Task: estimate the TASK result for CdI2-type HfS2 (-2% [0001] uniaxial strain).
Answer: electron band mass 0.63 mₑ

Task: estimate the LDA result for In2Se in Fmm2 (pressure: 3 GPa).
Answer: atomic volume 23.5 A^3/atom

Task: estimate the GGA-PBEsol result for Au4MnSe4 in I-42m.
Answer: bulk modulus B 67 GPa

Q: What does r2SCAN-L give for TaNbVN3 in P3m1 (+1% (0001) biaxial strain)?
A: The atomic volume is 10.4 A^3/atom.

Q: What does r²SCAN give for HfZr2TiO8 in I4/mmm?
A: The photon energy at which the absorption coefficient reaches 10 μm⁻¹ is 2.869 eV, the reflectance at 589 nm is 20.06 %, the refractive index at 589 nm is 2.623, the extinction coefficient at 589 nm is 0.000, the refractive index at 193 nm is 2.144 and the extinction coefficient at 193 nm is 1.031.

Q: What does HSE give for TlSrF3 in Pm-3m?
A: The photon energy at which the absorption coefficient reaches 10 μm⁻¹ is 6.057 eV, the reflectance at 589 nm is 4.970 %, the refractive index at 589 nm is 1.574, the extinction coefficient at 589 nm is 0.000, the refractive index at 193 nm is 2.093 and the extinction coefficient at 193 nm is 0.260.

Q: What does GGA-PBEsol give for HfTiZr4In4 in P4/m?
A: The atomic volume is 21.8 A^3/atom.

Task: estimate the PET-OMat-S (machine-learned potential) result for NiLiAs in F-43m (remark: without LO-TO splitting).
Answer: highest-frequency Γ mode without LO–TO splitting 383 cm⁻¹

Q: What does r²SCAN give for CaMgW4O10 in Amm2 (on the lattice of CaMgV4O10)?
A: The nearest-neighbor distance averaged over all atoms is 1.923 Å and the average distance from the W site to its first coordination shell is 1.839 Å.

Task: estimate the r²SCAN result for SnSbO4 in I-4m2.
Answer: volumetric mass density 5.847 g/cc, nearest-neighbor distance averaged over all atoms 2.089 Å, a-axis length 4.060 Å, lattice constant c 10.49 Å and ⟨dNN⟩ (Sb site, 6-fold coordination) 2.111 Å

Task: estimate the MACE-MPA-0 (machine-learned potential) result for MoRuSi in P-6m2 (remark: without LO-TO splitting).
Answer: highest-frequency Γ mode without LO–TO splitting 331 cm⁻¹

Q: What does HSE give for ZrTiMo2Si2 in Pmn2_1?
A: The calculated energy band gap is 0.00 eV.

Task: estimate the HSE result for Hf3B4 in Immm.
Answer: D(E) averaged from about 0.2 eV below to about 0.2 eV above EF 0.205 states/eV per atom

Q: What does AM05 give for Cr3Au in Pm-3n (on the lattice of V3Au)?
A: The calculated energy band gap is 0.00 eV.

Task: estimate the HSE result for AcLaTl2Te3Se in C2/m (-0.5% (001) biaxial strain).
Answer: calculated energy band gap 1.80 eV

Q: What does r2SCAN+rVV10 give for SnTiSSe3 in Pm?
A: The D(E) averaged from about 0.2 eV below to about 0.2 eV above EF is 0.213 states/eV per atom.